Calculated properties

r2SCAN meta-GGA predicts that Ti3P-type La3Ge has a formation energy per atom of -0.57 eV per atom.

r2SCAN meta-GGA predicts that NbVMo2 in Pmma has a formation energy per atom of -0.10 eV per atom.

r2SCAN meta-GGA gives orthorhombic Ca3Ni3Ge in Cmcm a formation energy per atom of -0.28 eV per atom.

r2SCAN+U gives monoclinic K2Cu2TeO6 in C2/m a formation energy per atom of -1.34 eV per atom.

r2SCAN meta-GGA predicts that tetragonal CoCu2Al3 in P4/mmm has a formation energy per atom of -0.35 eV per atom.

r2SCAN meta-GGA predicts that Pu2Pt2In in P4/mbm has a formation energy per atom of -0.97 eV per atom.

r2SCAN meta-GGA predicts that monoclinic Na3Nd(BO3)2 in P2_1/c has a formation energy per atom of -2.66 eV per atom.

r2SCAN+rVV10 gives orthorhombic Hg2SnI2 in Cmmm a formation energy per atom of -0.25 eV per atom.